Computed values

1. Cr6TaGe6 [P6/mmm, No. 191]: PBEsol density of states within about 0.4 eV of the Fermi energy 0.935 states/eV per atom
2. Pt12Fe3Mn [Im-3m, No. 229]: MACE-MPA-0 (machine-learned potential) (remark: not the ground state) average volume per atom 15.0 Å³/atom
3. In3Pd2Gd [P6/mmm, No. 191]: WC density of states within about 0.2 eV of the Fermi energy 0.625 states/eV per atom, spin polarization around the Fermi energy -32.76 %, maximum local spin moment 6.949 Bohr magnetons
4. Al2PAs [P-4m2, No. 115]: rev-vdW-DF2 lowest zone-center optical phonon frequency (negative if imaginary) 118.4 cm⁻¹
5. InPd2Pt3 [Fddd, No. 70]: r2SCAN density of states within about 0.4 eV of the Fermi energy 0.797 states/eV per atom
6. Zn3Ta [P-6m2, No. 187]: r2SCAN lowest zone-center optical phonon frequency (negative if imaginary) 74.11 cm⁻¹
7. MoWNbSe6 [P3m1, No. 156]: GFN1-xTB (tight binding) (remark: doubtful: it relaxed to a cell whose proportions differ from the given one's by over 8%; without LO-TO splitting) highest optical phonon frequency at Γ 298 cm⁻¹
8. Al5FeHf [P4/mmm, No. 123], (110) in-plane biaxial strain of -3.6%, no out-of-plane cell relaxation: rMS-RPBEl computed bandgap 0.00 eV